- Σ5 (310)[001] symmetric tilt grain boundary in CsCl-type NiAl containing interstitial H, 1 solute atom per 0.78 nm²: DFT-PBEsol (remark: not checked against measurements) Rice-Wang change in work of separation per solute atom, solute at its most stable site on either fracture surface (negative if embrittling) -0.66 eV
- AlI adsorbed on Al-terminated Al3Ti(110): detailed balance with unit sticking on r²SCAN+rVV10//rev-vdW-DF2 (remark: the same calculation in rev-vdW-DF2 missed its lab check on binding energies) log₁₀ of the desorption rate coefficient in s⁻¹ at 200 °C -11.3, log₁₀ of the desorption rate coefficient in s⁻¹ at 300 °C -6.5, log₁₀ of the desorption rate coefficient in s⁻¹ at 400 °C -3.2
- P21/c HfO2 with 3.12% of the cations replaced by Si, unstressed, disorder represented by a single Hf31SiO64 quasirandom cell: DFT-r2SCAN one third of the trace of the static dielectric tensor at fixed strain 17.4, smallest principal static relative permittivity, strain-clamped 14.6, middle eigenvalue of the static dielectric tensor at fixed strain 17.8, highest principal component of the static clamped-strain permittivity 19.9
- amorphous InGaO_x (In/Ga = 2/1), O atom (bonded to 3 In; 2.56 Å from the defect) at an O vacancy holding two H (charge +2; as one H on metal and a hydroxyl; the missing O was bonded to 4 In; nearest metals In at 2.1 Å, In at 2.2 Å, In at 2.3 Å, In at 2.6 Å and In at 3.6 Å): DFT-r2SCAN (remark: not checked against measurements; a learned potential made the glass; without the cell's charged background, about 0.2 eV higher per unit of positive charge; with the core hole its sign may differ) initial-state contribution to the O 1s binding energy shift from the average over O atoms in the defect-free film 0.05 eV, O 1s binding energy shift without final-state effects, relative to the same atom in the absence of the defect 0.30 eV
- V_Ga near the a-Al2O3/a-InGa3Zn2O8 interface, 2.2 Å from interface 1 on the amorphous InGa3Zn2O8 side: HISS (remark: one site in one model; a metastable level in HSE06; the defect moves or rebonds away from this site; the same calculation in HSE06 missed its lab check) E_t − E_v (-2/-3), a-InGa3Zn2O8 2.06 eV
- α-cristobalite SiO2(101) with 4.9 single silanols per nm², reaction O-SiMe3* + H2O → O-H* + SiMe3(OH) (inhibitor's displacement; following O-H* + SiMe3(NMe2) → O-SiMe3* + HNMe2; the grafted Si is bonded to one O of the surface), 1.63 nm² cell: transition-state theory on HSE06-D3(BJ)//r²SCAN+rVV10 (remark: not checked against measurements) base-10 logarithm of the per-site rate (s⁻¹, per free site) of barrier crossing from the gas at 1 Torr and 100 °C -14.8, base-10 logarithm of the per-site rate (s⁻¹, per free site) of barrier crossing from the gas at 1 Torr and 200 °C -11.4, base-10 logarithm of the per-site rate (s⁻¹, per free site) of barrier crossing from the gas at 1 Torr and 300 °C -9.2, base-10 logarithm of the per-site rate (s⁻¹, per free site) of barrier crossing from the gas at 1 Torr and 400 °C -7.6, log10 of the surface reaction rate constant in s⁻¹, starting from the adsorbed state, at 100 °C -12.2, log10 of the surface reaction rate constant in s⁻¹, starting from the adsorbed state, at 200 °C -7.1
- gaseous AlH(OH), name: hydrido(hydroxo)aluminium: CCSD(T)//ωB97X-D3(BJ) (remark: not checked against measurements) vertical ionisation energy (VIE) 7.88 eV, IP_ad 7.05 eV, electron affinity (vertical) 0.84 eV, AEA 1.10 eV, anion VDE 1.49 eV
- A-type lanthanum sesquioxide, migration of the P interstitial, path: the lowest for long-range travel within one plane, charge -1: DFT-PBEsol (remark: not checked against measurements) barrier height for migration 0.98 eV, migration volume (positive if pressure raises the barrier) 0.9 Å³, strain derivative of the migration barrier for biaxial strain in the (001) plane (tensile positive) 143 meV/%, min. dE_m/dε over orientations (uniaxial stress ∥ [100], tensile ε > 0) -22 meV/%, largest (most positive) strain coefficient of the migration energy among orientations, under uniaxial tension along [100] 128 meV/%
- diffusion of O along the Σ11 (113)[1-10] symmetric tilt GB in fcc Rh: DFT-PBEsol (remark: the same calculation in r2SCAN missed its lab check) Arrhenius activation energy for diffusion along [1-10], including any point-defect formation term 0.73 eV, Arrhenius activation energy for diffusion along [33-2], including any point-defect formation term 1.49 eV, activation energy difference relative to bulk diffusion, along the easiest direction -0.75 eV, Q_gb,min − Q_bulk + E_seg -1.46 eV
- gas-phase dissociative electron attachment e⁻ + WCp2H → WCp2 + H⁻: PBE0-D3(BJ)//ωB97X-D3(BJ) (remark: not checked against measurements) thermodynamic threshold energy at 0 K 2.37 eV
- monoclinic (P21/c) ZrO2 with Se on 6.25% of the anion sites, Zr32O60Se4 supercell, zero stress: r²SCAN+rVV10 (remark: not checked against measurements) B_VRH 172 GPa, shear modulus (Voigt–Reuss–Hill average) 77 GPa
- adsorbate-free Cu(100) surface, ordered monolayer of the carboxylic acid C13H26O2 (R-COOH → RCOO* + ½ H2, R = dodecyl), 5.26 molecules/nm², 2 per cell: rev-vdW-DF2 total number of gauche linkages in the tails 0 per cell, avg. no. of bonds to substrate 2 per molecule, average O–Cu bond length (molecule–surface) 1.96 Å
- gas-phase reaction CoCp(CO)(NMe3) → CoCp(NMe3) + CO: a collision-limit estimate on ωB97M-V//PBE0-D3(BJ) (remark: not checked against measurements; a ground state's spin is unsure) log10 of an upper bound on the high-pressure rate constant in s⁻¹ at 200 °C 6.5, log10 of an upper bound on the high-pressure rate constant in s⁻¹ at 300 °C 8.5, log10 of an upper bound on the high-pressure rate constant in s⁻¹ at 400 °C 9.8
- Ru(0001) (clean surface), tricarbonyl(2,3-dimethylbutadiene)ruthenium adsorbed on a full inhibitor layer of trimethoxy(propyl)silane (bound by Si(nPr)(OMe)3 → SiC6H15O3* + ½ H2; 1.9 per nm²), A = 1.57 nm² per cell: r²SCAN+rVV10 closest approach of the molecule's O to any inhibitor H atom 2.42 Å, height of the precursor Ru atom above the topmost heavy atom of the undisturbed layer 1.6 Å, net QTAIM (Bader) charge of the adsorbed species -0.02 e
- hydrogen-transfer step CH3CH2OH* + Me-amd* → CH3CH2O* + HMe-amd* over Ir(111), HMe-amd: N,N'-dimethylacetamidine, Me-amd: N,N'-dimethylacetamidinate: harmonic transition-state theory on optB88-vdW//rev-vdW-DF2 (remark: the same calculation in rev-vdW-DF2 missed its lab check on barriers) log₁₀(k_1/s⁻¹), forward step, per site with θ = 1 for each adsorbed reactant, T = 200 °C 7.6, log₁₀(k_1/s⁻¹), forward step, per site with θ = 1 for each adsorbed reactant, T = 300 °C 8.3, log₁₀(k_1/s⁻¹), forward step, per site with θ = 1 for each adsorbed reactant, T = 400 °C 8.7, log10 of the reverse rate constant in s⁻¹ at 300 °C, per site at unit coverages 13.1
- intact O2 molecule in the interstitial space of amorphous In–Ga–Zn oxide (In/Ga/Zn = 1/3/6), mean over sites beside voids: HSE06 (relaxed in HSE06) (remark: a learned potential made the glass; not checked against measurements, and a related check on crystals missed) U_eff 0.05 eV
- ZrO2 (Pca2₁) doped with Ti at 6.25% of the cation sublattice, uniform cation-plane-crossing switching path through Pbcm (oxygen crosses), (111) film, ε_biax = -2%, one quasirandom Zr30Ti2O64 cell: DFT-PBEsol (remark: not checked against measurements) transition-state energy for polarization switching, relative to the initial polar state 103.9 meV per formula unit, ΔE between final and initial polarization states, E_final − E_initial, with dopants kept on their original sites -3.5 meV per formula unit, half the switched polarization along c 65.0 μC/cm2
- interstitial O in amorphous In-Ga-Zn-O with an In:Ga:Zn atomic ratio of 2:3:1, at a site where it rests at charge 0 as a peroxide ion, with O bonded to Ga at 2.11 Å, In at 2.20 Å, In at 2.54 Å, and O bonded to Ga at 2.16 Å, In at 2.17 Å, In at 2.48 Å: DD-PBE0 (remark: a learned potential made the glass; not checked against measurements, and a related check on crystals missed; a single hole may be bound too weakly; one site in one model; includes a lasting rearrangement of the glass; a lower form of another sort isn't counted) acceptor level (1-/0) below E_c 1.24 eV, double acceptor level (2-/1-) below E_c 2.15 eV, acceptor level (1-/0) above E_v 2.60 eV, double acceptor level (2-/1-) above E_v 1.70 eV
- atomic neon (one atom) on a freestanding monolayer h-BN nanosheet with a single N-site vacancy, the relaxed defect's two sides differ, and one is called the upper: HSE06-D3(BJ) on r²SCAN+rVV10 geometries (remark: r2SCAN+rVV10 missed its lab check on the few such cases measured) adsorption energy (in its physisorption well on the upper side, negative if bound) -0.032 eV
- a-InGaZnO (In:Ga:Zn = 1:3:2), Ga atom (bonded to 4 O at 1.80 to 1.89 Å) (the 3rd highest in coupling of 4 such), quenched, defect-free, sample ID 4: DFT-r2SCAN (remark: such values missed their lab check; a learned potential made the glass) ⁷¹Ga NMR quadrupolar coupling parameter C_Q -18.2 MHz, EFG asymmetry parameter η 0.63
- 180° domain wall parallel to (21-30) in MgSe (wurtzite, P6_3mc), IDB*-type boundary kinked every 2½ cells, advancing by displacement of its kinks: r²SCAN+rVV10 (remark: this method missed its lab check) lattice expansion perpendicular to the wall plane 9 pm
- hexagonal zirconium (P63/mmc, hexagonal), slip by 1/3[1-100] on the (0001) plane, 2% biaxial compressive strain in the plane: LDA on r²SCAN geometries (remark: not checked against measurements) unstable SFE with out-of-plane relaxation only 180 mJ/m², generalised stacking fault energy at complete slip, with relaxation restricted to the normal direction 171 mJ/m²
- gaseous Hf(NMe2)2(OMe), name: bis(dimethylamido)(methoxo)hafnium: ωB97X-D3(BJ) Hirshfeld charge of the hafnium atom 0.56 e, net Hirshfeld charge of each dimethylamido group -0.17 e, Hirshfeld charge on the methoxy ligand -0.23 e, Hirshfeld atomic spin population of hafnium 0.93, Hirshfeld spin population on each NMe2 ligand 0.03, Hirshfeld spin population on the methoxo ligand 0.02
- a single Zr adatom on bare TiN(100): transition-state theory on rev-vdW-DF2 with r²SCAN+rVV10's prefactor (remark: the same calculation in r2SCAN+rVV10 missed its lab check on barriers; the program warned about an electronic state) jump rate per path along the easiest diffusion direction at 25 °C 1.4e+09 s⁻¹, jump rate per path along the easiest diffusion direction at 100 °C 5.7e+09 s⁻¹, jump rate per path along the easiest diffusion direction at 250 °C 2.8e+10 s⁻¹, jump rate per path along the easiest diffusion direction at 400 °C 6.8e+10 s⁻¹
- gas-phase dissociation SiCl3(dmp) → SiCl3 + dmp, dmp: 3-dimethylaminopropyl: ωB97M-V//ωB97X-D3(BJ) (remark: not checked against measurements) bond strength (BDE, 0 K) 4.04 eV
- a-InGaZnO (In:Ga:Zn = 4:2:3), 96 O atoms, quenched, defect-free, sample ID 4: DFT-r2SCAN (remark: not checked against measurements; a learned potential made the glass) initial-state contribution to the oxygen 1s binding-energy shift, averaged over the 5 sites bonded to 1 indium and 3 zinc atoms and referenced to the average of all oxygen sites 0.02 eV
- a-InGaZnO (In:Ga:Zn = 4:1:1), O atom (bonded to 2 In and 1 Ga at 1.85 to 2.17 Å), quenched, defect-free, sample ID 4: DFT-r2SCAN (remark: such values missed their lab check; a learned potential made the glass) ¹⁷O C_Q 5.10 MHz, EFG asymmetry parameter η 0.68
- IrAl (Pm-3m), free-standing 1.53 nm diameter [110] nanowire, 58 atoms per repeat, as Al29Ir29, 300 K, current along the wire: PBEsol + non-self-consistent spin-orbit coupling on rescaled r²SCAN geometries (remark: not checked against measurements; functionals differ widely on its moments; its moments gain little, and may vanish with more k-points; the k-mesh may miscount a channel) ballistic conductance G_b 9.25 G₀, ballistic Landauer conductance per cross-sectional area G/A 0.391 ×10¹⁵ S/m², per-area ballistic conductance ratio (G/A)/(G/A)_bulk 1.28, CRTA conductivity divided by the bulk value at identical τ 0.488
- β-ZrF4(-111), reaction Zr* + 4 F* + 2 CH3OH(g) → Zr vacancy + ZrF2(OCH3)2(g) + 2 HF(g) at a top Zr atom (originally bonded to 6 F), 1.80 nm² cell: HSE06-D3(BJ)//r²SCAN+rVV10 (remark: r2SCAN+rVV10 missed its lab check on which materials etch) energy change of the overall reaction per etched atom 3.15 eV
- O-site vacancy in 1:1 In:Ga amorphous oxide (cation atomic ratio), model 8 (180 atoms/cell): HSE06 + transition-state theory with r²SCAN prefactors (remark: a learned potential made the glass; not checked against measurements) log10 of the defect diffusion coefficient in cm²/s at 100 °C, with the Fermi level at the CBM and trapping at charge 0 -23.6, log10 of the defect diffusion coefficient in cm²/s at 200 °C, with the Fermi level at the CBM and trapping at charge 0 -18.8, log10 of the defect diffusion coefficient in cm²/s at 300 °C, with the Fermi level at the CBM and trapping at charge 0 -15.7, log10 of the defect diffusion coefficient in cm²/s at 400 °C, with the Fermi level at the CBM and trapping at charge 0 -13.5
- OH-terminated α-Al2O3(0001) with a bridging-OH coverage of 15.3 per nm², reaction O-H* + SiCl4 → O-SiCl3* + HCl (first ligand exchange), A = 1.37 nm² per surface cell: r²SCAN+rVV10 (remark: this method missed its lab check on barriers) activation energy from the adsorbed state 0.80 eV, TS energy vs. separated reactants 0.36 eV, maximum uphill energy along the full pathway through desorption, from any state to any later one 0.80 eV
- gas-phase electron-impact dissociative ionization ReOCl3 + e⁻ → O⁺ + ReCl3 + 2e⁻: r²SCAN-D4//ωB97X-D3(BJ) (remark: not checked against measurements) thermodynamic threshold energy at 0 K 20.31 eV